{"compound": "amorphous HfO2 with 6.7 OH per nm²", "system": "reaction O-H* + HfCl4 → O-HfCl3* + HCl at a full inhibitor layer of benzoic acid (bound by PhCOOH + OH* → C7H5O2* + H2O; 5.0 per nm²), less one molecule per cell,, 1.19 nm² cell", "method": "rev-vdW-DF2//r²SCAN+rVV10", "remark": "not checked against measurements; a higher saddle may lie on the way; a surface atom is drawn up, over an unknown barrier; an unconfirmed saddle; one patch of a glass that a learned potential made; the inhibitors move aside, over an unknown barrier", "apparent activation energy relative to the separated reactants [eV]": 0.51, "activation energy from the adsorbed state [eV]": 0.91, "ΔE‡ shift of the TS level by the inhibitor (inhibited − uninhibited, best site on each) [eV]": 1.82}
{"compound": "clean W(110)", "system": "reaction [C4H9S]* + ZrCl4 → Cl* + [C4H9S]ZrCl3 at a full inhibitor layer of butanethiol (bound by BuSH → C4H9S* + ½ H2; 6.1 per nm²), 1.48 nm² cell", "method": "optB88-vdW//r²SCAN+rVV10", "remark": "not checked against measurements; the top may be a constrained point on the way into the layer", "apparent activation energy relative to the separated reactants [eV]": 3.56}
{"compound": "bare Cu(111)", "system": "reaction Cu(hfac)2 → Cu(hfac)* + hfac* (Cu(hfac)2 = bis(hexafluoroacetylacetonato)copper) at a full inhibitor layer of butanethiol (bound by BuSH → C4H9S* + ½ H2; 6.1 per nm²), 1.48 nm² cell", "method": "r²SCAN+rVV10", "remark": "not checked against measurements; a surface atom is drawn up, over an unknown barrier; from a constrained structure, not a true saddle", "apparent activation energy relative to the separated reactants [eV]": 1.53, "activation energy from the adsorbed state [eV]": 2.58, "ΔE‡ shift of the TS level by the inhibitor (inhibited − uninhibited, best site on each) [eV]": 3.39}
{"compound": "bare TiN(100)", "system": "reaction MoO2Cl2 → MoO2Cl* + Cl* at a full inhibitor layer of benzaldehyde (bound by benzaldehyde → benzaldehyde*; 2.2 per nm²), less one molecule per cell,, 1.78 nm² cell", "method": "optB88-vdW//r²SCAN+rVV10", "remark": "not checked against measurements", "apparent activation energy relative to the separated reactants [eV]": -3.31, "activation energy from the adsorbed state [eV]": 0.99, "ΔE‡ shift of the TS level by the inhibitor (inhibited − uninhibited, best site on each) [eV]": 0.17, "reaction energy before product desorption, relative to the separated reactants [eV]": -3.47}
{"compound": "clean Ru(0001)", "system": "reaction HfCl4 → HfCl3* + Cl* at a full inhibitor layer of p-toluidine (bound by toluidine → C7H8N* + ½ H2; 1.9 per nm²), less one molecule per cell,, 1.57 nm² cell", "method": "optB88-vdW//r²SCAN+rVV10", "remark": "not checked against measurements", "apparent activation energy relative to the separated reactants [eV]": -2.61, "activation energy from the adsorbed state [eV]": 0.04, "ΔE‡ shift of the TS level by the inhibitor (inhibited − uninhibited, best site on each) [eV]": -0.36, "reaction energy before product desorption, relative to the separated reactants [eV]": -2.98}
{"compound": "amorphous SiO2 with 4.1 OH per nm²", "system": "reaction [C6H5O]* + Ru(EtCp)2 → EtCp* + [C6H5O]Ru(EtCp) (Ru(EtCp)2 = bis(ethylcyclopentadienyl)ruthenium) at a full inhibitor layer of phenol (bound by phenol + OH* → C6H5O* + H2O; 4.1 per nm²), 1.45 nm² cell", "method": "optB88-vdW//r²SCAN+rVV10", "remark": "not checked against measurements; from a constrained structure, not a true saddle; one patch of a glass that a learned potential made; the slab has a lower form", "apparent activation energy relative to the separated reactants [eV]": 4.49, "activation energy from the adsorbed state [eV]": 5.65}